Compound; Symmetry; Case; Method; Remark; Lowest principal value of the saddle's elastic dipole less the ground state's orientation average (positive if it expands the crystal) [eV]; Middle principal value of the saddle's elastic dipole less the ground state's orientation average (positive if it expands the crystal) [eV]; Highest principal value of the saddle's elastic dipole less the ground state's orientation average (positive if it expands the crystal) [eV]
hcp Ru; P63/mmc; W migration by the vacancy mechanism, path: the lowest for long-range travel, on Ru's site, paired with a vacancy of Ru; DFT (PBEsol); "a rival form or path lies close; this method missed its lab check"; 0.7; 6.7; 10.6
C54 TiSi2; -; vacancy-assisted diffusion of substitutional Nb on Ti sites, path: the lowest for long-range travel; DFT (PBEsol); "a rival form or path lies close; not checked against measurements"; -0.4; 8.8; 16.7
wurtzite ZnO; P6_3mc, No. 186; vacancy-assisted diffusion of substitutional Ga on Zn sites, path: the lowest for long-range travel within one plane, charge -1; HSE06 hybrid DFT; "a rival form or path lies close; not checked against measurements"; -11.8; -4.9; -0.8
beta-SiC; -; Zn_i diffusion, path: the lowest for long-range travel, charge +2; r2SCAN meta-GGA; not checked against measurements; -7.0; 6.2; 6.2
CuAu-I ordered In0.5Ga0.5As; P-4m2, No. 115; La_i diffusion, an ordered alloy, path: the lowest for long-range travel within one plane, charge +3; DFT (PBEsol); "a rival form or path lies close; not checked against measurements"; -3.4; 0.0; 4.3
zinc-blende SiGe; F-43m; S migration by the interstitial mechanism, an ordered alloy, path: the lowest for long-range travel, charge 0; r2SCAN meta-GGA; "a rival form or path lies close; not checked against measurements"; -8.2; -2.7; 11.5
o-HfO2; Pca2_1, No. 29; Mn_i diffusion, path: the lowest for long-range travel along one line, charge 0; HSE06 hybrid DFT; "a change of spin could lower the barrier; a rival form or path lies close; the supercell may bias an open shell's anisotropy; not checked against measurements"; -2.2; 10.2; 19.9
Ge-I; -; As_i diffusion, path: the lowest for long-range travel, charge +1; r2SCAN meta-GGA; "a rival form or path lies close; this method missed its lab check"; -10.1; -0.9; 7.0
alpha-Co; -; He_i diffusion, path: the lowest for long-range travel; RPBE; "a rival form or path lies close; this method missed its lab check"; -1.7; 0.1; 3.7
c-BN; -; vacancy-assisted diffusion of substitutional Al on B sites, path: the lowest for long-range travel, charge -3; r2SCAN meta-GGA; "a rival form or path lies close; not checked against measurements"; -7.9; -4.5; 14.8
zircon-type ZrSiO4; -; vacancy-assisted diffusion of substitutional Cl on O sites, path: the lowest for long-range travel, charge +3; r2SCAN meta-GGA; not checked against measurements; -10.1; 9.0; 17.1
cubic Au; Fm-3m, No. 225; vacancy-assisted diffusion of substitutional Pt on Au sites, path: the lowest for long-range travel; r2SCAN meta-GGA; "a rival form or path lies close; the same calculation in PBEsol missed its lab check"; 0.5; 1.7; 7.1
bixbyite In2O3; Ia-3, No. 206; F_i diffusion, path: the lowest for long-range travel, charge -1; r2SCAN meta-GGA; not checked against measurements; -2.9; 0.8; 6.7
fcc Rh; -; vacancy-assisted diffusion of substitutional Ge on Rh sites, path: the lowest for long-range travel; RPBE; the same calculation in PBEsol missed its lab check; 0.3; 1.5; 10.2
rock-salt TiN; Fm-3m; Ta migration by the vacancy mechanism, path: the lowest for long-range travel, on Ti's site, paired with a vacancy of Ti; DFT (PBEsol); not checked against measurements; -1.8; 5.3; 31.9
quartz (SiO2); P3_221, No. 154; Zn_i diffusion, path: the lowest for long-range travel along one line, charge 0; r2SCAN meta-GGA; "a rival form or path lies close; not checked against measurements"; -2.0; 1.7; 5.1
Ta; Im-3m; Al migration by the vacancy mechanism, path: the lowest for long-range travel, on Ta's site, paired with a vacancy of Ta; RPBE; "a rival form or path lies close; the same calculation in PBEsol missed its lab check"; -2.7; 2.2; 2.5
2H-AlN; -; As_i diffusion, path: the lowest for long-range travel, charge -1; DFT (PBEsol); "a rival form or path lies close; not checked against measurements"; -4.3; -3.5; 11.8
cubic Cu; Fm-3m, No. 225; vacancy-assisted diffusion of substitutional Zr on Cu sites, path: the lowest for long-range travel; RPBE; the same calculation in PBEsol missed its lab check; -1.5; 2.1; 6.0
sinoite (Si2N2O); -; H_i diffusion, path: the lowest for long-range travel along one line, charge +1; r2SCAN meta-GGA; "a rival form or path lies close; not checked against measurements"; -1.4; 3.6; 7.3
monoclinic ZrO2; P21/c; Al migration by the interstitial mechanism, path: the lowest for long-range travel within one plane, charge +3; DFT (PBEsol); not checked against measurements; -13.3; 8.9; 16.5
cubic Al; Fm-3m, No. 225; N_i diffusion, path: the lowest for long-range travel; DFT (PBEsol); this method missed its lab check; -3.6; 1.1; 1.5
wurtzite GaN; -; As_i diffusion, path: the lowest for long-range travel within one plane, charge +3; HSE06 hybrid DFT; "a rival form or path lies close; not checked against measurements"; -15.5; 2.2; 14.9
body-centered cubic Nb; -; N_i diffusion, path: the lowest for long-range travel; RPBE; "an unconfirmed saddle; the same calculation in PBEsol missed its lab check"; -0.3; 4.2; 4.2